Computed values

| Formula | Symmetry | Theory | dNN(Al–Al) [Å] | NN Ti–Ga separation [Å] |
|---|---|---|---|---|
| TiGaAl | Cmcm, no. 63 | r²SCAN | 2.68 | 2.68 |